Calculated properties

At the HSE06 level, a (10-10)-oriented surface of Ni4Zr3Si2 in P-62m (film 10.9 angstroms in thickness) shows a theoretical band gap Eg of 0.00 eV.
According to r2SCAN, PdBe12 in I4/mmm has a unit-cell edge length a of 7.258 Å and a c-axis length of 4.179 Å. Measurements on it find a = 7.271, c = 4.251 Å (ThMn12 type).
At the HISS level, a (110)-oriented surface of TiHfSe4 in Imma (film 5.2 angstroms in thickness) shows a theoretical min. direct gap of 2.140 eV.
According to HISS, a (110)-oriented surface of BiNiO4 in I4_1md (film 4.7 angstroms in thickness) (remark: doubtful: this k-mesh is coarse for a metal) has an ionization potential (IP) of 8.81 eV.
According to r2SCAN, CaPb in P4/mmm has a V/N of 29.6 Å^3/atom.
At the PBEsol level, a neutral H interstitial in CaBi2O6 in P42/mnm (36-atom cell, from the pure elements) shows an E_form of -1.80 eV.
According to PET-OMat-S (machine-learned potential), Zn2Pb3S2Te3 in Cm has a B0 of 18 GPa.
According to r2SCAN, a neutral Co_{Al} center (9-fold site) in Al5Co in I4/mcm (supercell size: 24 atoms) has an average outward displacement of the defect's nearest neighbors of -0.096 Å and a largest atomic shift in the host crystal of 0.399 Å.
According to r2SCAN, a (100)-oriented surface of CuUPO in P4/nmm (film 5.6 angstroms in thickness) (remark: doubtful: it includes the strain energy of another functional's geometry) has a specific surface energy of 1.32 J/m^2.
According to HISS, SnPdAgZr in F-43m has a density of electronic states g(E) within roughly 0.4 eV on either side of the Fermi level of 0.297 states/eV per atom.
According to N12, a Ge_{Ag} center in tetragonal silver gallium sulfide (1-in-8 replacement) (remark: doubtful: it includes the strain energy of another functional's geometry) has a substitution energy of 2.06 eV.
At the r2SCAN level, a (001)-oriented surface of PtTa in Pmma (film 5.0 angstroms in thickness) shows a theoretical band gap Eg of 0.00 eV. When bulk PtTa (phase not stated) is measured, the band gap is 0 eV (a metal, no gap).
At the HSE06 level, epsilon-HFeO2 shows a theoretical band gap Eg of 2.58 eV.
At the HSE06 level, a (110)-oriented surface of strontium metavanadate (SrV2O6) in C2/m (film 6.7 angstroms in thickness) (remark: doubtful: the cells may differ in a second way, such as a distortion that only some of them made, so their differences needn't come from the stated change) shows a conduction band minimum below the vacuum level of 3.64 eV.
According to HSE06, PdZrHfMg in P4mm has a density of electronic states g(E) within roughly 0.2 eV on either side of the Fermi level of 0.441 states/eV per atom and a mean Fermi speed of 5.838 10⁵ m/s.
According to r2SCAN+rVV10, WV6O12 in R-3 has a density of electronic states g(E) within roughly 0.4 eV on either side of the Fermi level of 0.297 states/eV per atom, a spin polarization near the Fermi level of 99.86 % and a highest spin magnetic moment among all atomic sites of 1.600 Bohr magnetons.